Calculated properties

Ni<sub>2</sub>Hf<sub>2</sub>P<sub>3</sub> (001) (C2/m) (spin-unpolarized) was studied in DFT-r2SCAN, where its work function equals 3.2 eV.

ZnIn2SnO6 (R3) was studied in DFT-r2SCAN, where its cell volume per atom equals 12 Å³ per atom.

Al<sub>2</sub>BeSiN<sub>4</sub> (I-42m) was studied in Boltzmann equation in the hybrid HSE06, where its ratio of coherences' conductivity κ<sub>C</sub> to total lattice thermal conductivity at room temperature (Boltzmann equation, HSE06) equals 0.24 %, its lattice thermal conductivity anisotropy ratio κ<sub>max</sub>/κ<sub>min</sub> at room temperature (BTE, HSE06) equals 1.18, its lowest directional lattice thermal conductivity at room temperature from the Boltzmann transport equation with HSE06 equals 107.64 W/mK, its HSE06-BTE average phonon linewidth normalized by frequency at room temperature equals 0.24 %, its direction-averaged lattice thermal conductivity κ<sub>lat</sub> at room temperature from the HSE06 phonon BTE equals 113.97 W/mK and its average lattice thermal conductivity at room temperature for a grain size of 20 nm (HSE06) equals 20.5 W/mK.

Ga<sub>2</sub>InTe<sub>3</sub> (C2/m) was studied in DFT-r2SCAN, where its wavenumber of the strongest IR band equals 165 cm⁻¹, its I<sub>IR</sub> of the most intense line equals 175 km/mol per formula unit, its total IR intensity per unit volume equals 3.12 km/mol per Å³, its fraction of the total IR intensity in the strongest line equals 27 % and its maximum zone-center phonon frequency without the nonanalytic correction equals 265 cm⁻¹.

Within DFT-r2SCAN, ordered MgSn<sub>0.5</sub>Ge<sub>0.5</sub>N<sub>2</sub> (Pmn2<sub>1</sub>) is found to have an incompressibility of 148 GPa.

Cd4Te3S (P3m1) was studied in r2SCAN+rVV10, where its incompressibility equals 46 GPa.

Within r2SCAN's bands fitted to HSE06's (with spin-orbit coupling), Zn<sub>2</sub>Ba<sub>2</sub>Sb<sub>2</sub>O (P6<sub>3</sub>/mmc) is found to have a bandgap of the input band structure (HSE06 with SOC) of 0.88 eV.

InLuO<sub>3</sub> (P6<sub>3</sub>cm) was studied in DFT-HSE06, where its calculated E<sub>g</sub>^dir equals 3.55 eV.

Within PBE0, gamma-Ca2SiO4 (Pnma) is found to have an ε<sub>s</sub> of 8.

CoFe<sub>3</sub> (P4/mmm) (double counting: fixed, kelvin: 600, wavelength: 250) was studied in r2SCAN+DMFT at 600 K with a fixed double counting, paramagnetic, from the conductivity under 0.5 eV, where its plasma energy from the DMFT conductivity integrated up to 0.5 eV equals 5.46 eV.

Within DFT-r2SCAN, W<sub>2</sub>Ba<sub>5</sub>N<sub>7</sub> (P-1) is found to have an ε<sub>s</sub> of 17.

TiTa2Nb2 (R-3m) was studied in r2SCAN, for the best-conducting or the mean polarisation (remark: above a zero of ε1 at 2.19 eV that is too damped to count), where its first plasmon energy E<sub>p</sub> (best-conducting or mean polarisation) equals 20.31 eV.

Within DFT-r2SCAN, MgCuCsS<sub>2</sub> (Cmme) is found to have a ρ of 3.63 g/cm³, an energy relative to the most stable decomposition products of 6 meV atom⁻¹ and a cohesive energy of 3.66 eV/atom.

Within DFT-HSE06, MoZnN<sub>2</sub> (P6<sub>3</sub>/mmc) is found to have a calculated bandgap of 1.0 eV.

Within DFT-r2SCAN, Ga<sub>2</sub>Co<sub>2</sub>Ge (P-3m1) is found to have a ρ of 8.25 g/cm³, an energy relative to the most stable decomposition products of 16 meV atom⁻¹, a cohesive energy of 3.95 eV/atom and a DOS at the Fermi level of 0.61 per eV per atom.

Within r2SCAN+rVV10, KSb<sub>2</sub>Se<sub>4</sub> (P-1) is found to have a ρ of 4.87 g/cm³, an energy relative to the most stable decomposition products of -3 meV atom⁻¹ and a cohesive energy of 3.05 eV/atom.